First-principles data

When NbVO5 (P4/nmm) is calculated with GW (G0W0 from r²SCAN), the calculated smallest direct gap is 3.40 eV, the quasiparticle renormalization factor Z at the VBM is 0.73, the Z(CBM) is 0.75, the calculated band gap with SOC is 3.40 eV and the calculated smallest direct gap including spin–orbit coupling (SOC) is 3.40 eV.
We ran hybrid DFT (HSE06) on Na3Mg2CoO6 (C2/m) and found that its calculated smallest direct gap is 2.17 eV.
We ran hybrid DFT (HSE06) on SrPb2US6 (R3) and found that its calculated smallest direct gap is 2.13 eV, its calculated band gap with SOC is 1.63 eV and its calculated smallest direct gap including spin–orbit coupling (SOC) is 1.80 eV.
When RbNiSbF6 (P3) is calculated with hybrid DFT (HSE06), the calculated smallest direct gap is 5.41 eV and the calculated band gap with SOC is 5.35 eV.
We ran hybrid DFT (HSE06) on C8H15FN6O4S (P-1) and found that its calculated smallest direct gap is 4.61 eV and its calculated band gap with SOC is 4.54 eV.
We ran hybrid DFT (HSE06) on Cs3HgMn2Br9 (R3m) and found that its calculated smallest direct gap is 2.39 eV and its calculated band gap with SOC is 2.37 eV.
We ran r²SCAN+rVV10 on Tl2ZrI4Br2 (C2/m) and found that its calculated smallest direct gap is 1.99 eV and its calculated band gap with SOC is 1.86 eV.
When MgCrP2O7 (P-1) is calculated with hybrid DFT (HSE06), the calculated smallest direct gap is 4.31 eV.
When TlMnSbS3 (P2_1/m) is calculated with hybrid DFT (HSE06), the calculated smallest direct gap is 1.96 eV and the calculated band gap with SOC is 1.85 eV.
We ran hybrid DFT (HSE06) on potassium thiobenzoate (C2/c) and found that its calculated smallest direct gap is 3.51 eV and its calculated band gap with SOC is 3.49 eV.
We ran hybrid DFT (HSE06) on Ba2YbReO6 (Fm-3m) and found that its calculated smallest direct gap is 0.73 eV.
When α-Y2NCl3 is calculated with DFT (r2SCAN), the calculated smallest direct gap is 4.09 eV.